Simulation summary

1. YbZr2Ru3 [P4/mmm]: DFT-r2SCAN Yb 5d orbital occupancy per atom 2.1, Yb 5d-band center vs. EF (occupied states) -2.10 eV, Yb 4f orbital occupancy per atom 13.3, Yb 4f-band center vs. EF (occupied states) -1.26 eV, Zr 4d orbital occupancy per atom 2.9, Zr 4d-band center vs. EF (occupied states) -2.53 eV
2. Y6Ru2Bi [Immm]: DFT-r2SCAN Bi 6p orbital occupancy per atom 3.7, Bi 6p-band center vs. EF (occupied states) -3.16 eV
3. Ni3Sb2S2 [C2/m]: DFT-r2SCAN S 3p orbital occupancy per atom 4.6, S 3p-band center vs. EF (occupied states) -4.36 eV
4. C18H28CoF6O6 [P-1]: r²SCAN+rVV10 O 2p orbital occupancy per atom 4.6, band center ε_2p − E_VBM of occupied O states -5.28 eV, F 2p orbital occupancy per atom 5.0, band center ε_2p − E_VBM of occupied F states -7.46 eV
5. ordered SrTe0.5Se0.5 [P4/mmm]: r²SCAN+rVV10 Te 5s orbital occupancy per atom 1.8, band center ε_5s − E_VBM of occupied Te states -9.77 eV, Te 5p orbital occupancy per atom 5.5, band center ε_5p − E_VBM of occupied Te states -1.35 eV, Se 4p orbital occupancy per atom 5.5, band center ε_4p − E_VBM of occupied Se states -1.17 eV
6. PuInSr2O6 [P21/c]: r²SCAN+U In 5s orbital occupancy per atom 0.6, band center ε_5s − E_VBM of occupied In states -5.27 eV, In 5p orbital occupancy per atom 0.7, band center ε_5p − E_VBM of occupied In states -3.40 eV, Pu 6d orbital occupancy per atom 1.6, band center ε_6d − E_VBM of occupied Pu states -3.10 eV
7. ScNiRhZn [F-43m]: DFT-r2SCAN Zn 3d orbital occupancy per atom 10, Zn 3d-band center vs. EF (occupied states) -7.31 eV
8. Ba3LaZn4 [P4/mmm]: DFT-r2SCAN Zn 3d orbital occupancy per atom 10, Zn 3d-band center vs. EF (occupied states) -7.20 eV
9. Pa2AgLiO6 [R3]: DFT-r2SCAN O 2p orbital occupancy per atom 4.7, band center ε_2p − E_VBM of occupied O states -2.44 eV
10. Sr2YTaO6 [Fm-3m]: DFT-r2SCAN Y 4d orbital occupancy per atom 1.3, band center ε_4d − E_VBM of occupied Y states -2.56 eV, Ta 5d orbital occupancy per atom 2.4, band center ε_5d − E_VBM of occupied Ta states -3.48 eV, O 2p orbital occupancy per atom 5.1, band center ε_2p − E_VBM of occupied O states -1.86 eV
11. CuPd2Zr3 [P4/mmm]: DFT-r2SCAN Zr 4d orbital occupancy per atom 3.0, Zr 4d-band center vs. EF (occupied states) -2.24 eV, Pd 4d orbital occupancy per atom 9.2, Pd 4d-band center vs. EF (occupied states) -3.91 eV, Cu 3d orbital occupancy per atom 9.6, Cu 3d-band center vs. EF (occupied states) -3.28 eV
12. CrGeOS [Imm2]: r²SCAN+rVV10 O 2p orbital occupancy per atom 4.9, O 2p-band center vs. EF (occupied states) -5.59 eV, S 3p orbital occupancy per atom 4.6, S 3p-band center vs. EF (occupied states) -4.50 eV
13. LuTlGeSe3 [P21/m]: r²SCAN+rVV10 Ge 4s orbital occupancy per atom 1.6, band center ε_4s − E_VBM of occupied Ge states -7.51 eV, Ge 4p orbital occupancy per atom 2.2, Se 4p orbital occupancy per atom 4.5, band center ε_4p − E_VBM of occupied Se states -2.68 eV
14. MnAgKBr6 [P312]: r²SCAN+U+rVV10 Br 4p orbital occupancy per atom 5.5, band center ε_4p − E_VBM of occupied Br states -1.85 eV
15. Cr4VHf [F-43m]: DFT-r2SCAN Hf 5d orbital occupancy per atom 3.1, Hf 5d-band center vs. EF (occupied states) -2.17 eV, V 3d orbital occupancy per atom 3.8, V 3d-band center vs. EF (occupied states) -1.61 eV, Cr 3d orbital occupancy per atom 5.2, Cr 3d-band center vs. EF (occupied states) -2.01 eV
16. In3La5Ba [P-62m]: DFT-r2SCAN In 5s orbital occupancy per atom 1.2, In 5s-band center vs. EF (occupied states) -5.10 eV, In 5p orbital occupancy per atom 2.4, In 5p-band center vs. EF (occupied states) -1.12 eV